Within MACE-MPA-0 (machine-learned potential), trigonal B₃GaP₄ (P3m1, trigonal) is found to have a lowest ω_opt(Γ) (< 0 if imaginary) of 91.61 cm^-1. Within BEEF-vdW, cubic MoIr₇ (Fm3̄m, cubic) is found to have a ΔEf of -0.12 eV per atom. Within DFT-PBEsol, rhombohedral Sn₇S₅SeTe (R3m, rhombohedral) (using the Pb₇S₅SeTe cell parameters) is found to have an avg. NN distance rNN of 2.874 Å and a mean bond length between the Sn site and its 6 nearest neighbours of 3.011 Å. Within DFT-r2SCAN, InAlN2 (P3m1) (at 5 GPa) is found to have a lattice parameter a of 3.275 Å, a cell length c of 5.415 Å, a density ρ of 5.606 g/cm^3, an avg. NN distance rNN of 1.934 Å, a shortest Al–neighbor distance in the first coordination shell of 1.844 Å and a longest Al–X distance (X = first-shell neighbor) of 1.966 Å. Within DFT-PBEsol, Sr2CN2BrI (Cm) is found to have a lowest ω_opt(Γ) (< 0 if imaginary) of 59.10 cm^-1, an average electronic part of the relative permittivity of 3.580 and an orientationally averaged refractive index in the long-wavelength limit of 1.892. tetragonal HfPtPd₂ (P4/mmm, tetragonal) was studied in DFT-HSE06, where its ΔEf equals -1.12 eV per atom. Mg2ZnCdTi2O8 (Imm2) was studied in SevenNet-l3i5 (machine-learned potential), where its lowest ω_opt(Γ) (< 0 if imaginary) equals -98.13 cm^-1. tetragonal Mg₃TiIr₄ (P4/mmm, tetragonal) was studied in SevenNet-0 (machine-learned potential), where its compression modulus equals 167 GPa. Within PET-OMAD-S (machine-learned potential), trigonal CSi₅ (P3m1, trigonal) is found to have a VRH shear modulus G of 58.11 GPa, a Hill-averaged Young's modulus of 146.9 GPa, an elastic stiffness coefficient c11 of 169.7 GPa, an elastic stiffness coefficient c12 of 52.77 GPa, an elastic stiffness coefficient c13 of 64.75 GPa and an elastic stiffness coefficient c33 of 249.0 GPa. Within r2SCAN+D3(BJ), monoclinic PS₂ (C2, monoclinic) is found to have a volume per atom of 23.0 A^3/atom. orthorhombic Ba₂MgCdAu₄Zn₂ (C222, orthorhombic) was studied in MACE-MPA-0 (machine-learned potential), where its compression modulus equals 47 GPa. Within DFT (LDA), cubic RbNa₂P (Fm3̄m, cubic) is found to have an effective mass of electrons of 0.09 m_0.